First-principles data

r2SCAN predicts that Sr2RhCu3Ge4 (P-4m2) has an absorption of a small sphere in water (400 to 700 nm) of 29 μm²/μm³ and an absorption of a small sphere in water (700 to 1350 nm) of 4.3 μm²/μm³.

r2SCAN+U+rVV10 shifted to the HSE06 gap predicts that C2H7K2NO13V2 (P-1) has an onset of direct absorption at 1 per μm of 4.19 eV, a calculated onset above band gap of 0.00 eV, an onset of direct absorption at 10 per μm of 4.35 eV, a direct absorption at 589 nm of 0.00 per μm and an efficiency of an ideal solar cell 0.5 μm thick by direct absorption of 0.0 %.

r2SCAN predicts that La4AgCu6S10 (P-1) has a formation energy of -1.34 eV/atom.

r2SCAN+U gives K2NaVOF5 (I4mm) an electrons per atom (filled shells, F 2p) of 5.7 and a band centre from the valence band top (filled shells, F 2p) of -4.19 eV.

r2SCAN predicts that TmTaO4 (P2/c) (remark: 4f levels left out) has an energy above hull of 0.0 meV/atom, a density of 9.67 g/cm³ and a formation energy with spin-orbit coupling of -3.588 eV/atom.

r2SCAN predicts that Ca2Cu3AgAl4 (P-4m2) has an interband ε2 (3 eV) of 4.6 and an interband ε2 (5 eV) of 5.2.

r2SCAN gives Y2AlGe2 (P4/mbm) a field gradient Vzz (Ge) of -10.8 ×10²¹ V/m², a field gradient's asymmetry (Ge) of 0.40, a quadrupole coupling size (Ge) of 51.1 MHz and a highest NQR line (Ge) of 8.40 MHz.

r2SCAN gives HfCo4Al (F-43m) a mean Bader charge (Hf) of 1.51 e, a mean Bader charge (Co) of -0.65 e and a mean Bader charge (Al) of 1.09 e.

HSE06 predicts that CoTcO5 (C2/c) has a calculated band gap of 2.59 eV.

r2SCAN+SOC predicts that Ba4P2O (Cmce) has a valence spin splitting of 0.00 meV, a valence spin splitting coefficient α of 0.00 eV Å, a conduction spin splitting of 0.00 meV and a conduction spin splitting coefficient α of 0.00 eV Å.

r2SCAN predicts that La3RhAg (Cmcm) has a colour CIELAB (L*) of 78, a colour CIELAB (a*) of 4, a colour CIELAB (b*) of 6 and a colour CIELAB (C*) of 8.

r2SCAN predicts that the 119Sn Mössbauer spectrum of Rb2SnO2 (P-1) has a mean isomer shift against CaSnO3 or SnO2 of 2.02 mm/s.